We ran an optimally tuned hybrid (PBE-based, with a spin-orbit correction) on rhombohedral YOF (space group R-3m) and found that its calculated energy difference ΔE$_{g}$ between the smallest direct and fundamental band gaps using the optimally tuned (OT) hybrid is 0.00 eV.
When BaPtF6 (space group R-3) is calculated with an optimally tuned hybrid (PBE-based, with a spin-orbit correction), the calculated energy difference ΔE$_{g}$ between the smallest direct and fundamental band gaps using the optimally tuned (OT) hybrid is 0.11 eV.
We ran an optimally tuned hybrid (PBE-based, with a spin-orbit correction) on Cu2BeGeSe4 (space group I-4) and found that its calculated energy difference ΔE$_{g}$ between the smallest direct and fundamental band gaps using the optimally tuned (OT) hybrid is 0.09 eV.
We ran an optimally tuned hybrid (PBE-based, with a spin-orbit correction) on Ag$_{2}$Ga$_{2}$Te$_{3}$S (space group C2, No. 5) and found that its calculated energy difference ΔE$_{g}$ between the smallest direct and fundamental band gaps using the optimally tuned (OT) hybrid is 0.00 eV.